DFT results

When Ga<sub>4</sub>PAsSb<sub>2</sub> [Pmm2] is calculated with DFT-LDA, the lowest optical phonon at the zone centre (negative if imaginary) is 53.62 cm⁻¹.

We ran HSE on ZrVCu2Ge4 [P4mm] (on the lattice of NbVCu2Ge4) and found that its computed band gap is 0.00 eV.

When ZnPbSn2S2Se2 [P2/m] is calculated with r2SCAN-L, the energy of formation is -0.44 eV per atom.

When Zr<sub>2</sub>Sn<sub>3</sub>S<sub>7</sub>Se<sub>3</sub> [P3m1] is calculated with r2SCAN+D3(BJ) (remark: without LO-TO splitting), the top optical phonon is 353 cm⁻¹.

When Sc2AlN3 [I4/mmm] is calculated with PBE0, the computed band gap is 2.04 eV.

When PbSi<sub>4</sub>C<sub>5</sub> [I-4m2] is calculated with mBJ (remark: doubtful), the hole mass (harmonic mean over directions) is 0.813 m_e.

We ran r2SCAN+rVV10 on ZrAlC<sub>2</sub> [P4/mmm] and found that its density of states within about 0.2 eV of the Fermi level is 0.587 states/eV per atom and its mean Fermi velocity is 4.709 10⁵ m/s.

We ran rSCAN on ZrAuGa [P6<sub>3</sub>/mmc] and found that its density of states within about 0.2 eV of the Fermi level is 0.734 states/eV per atom and its energy relative to the F-43m structure is 6.85 meV/atom.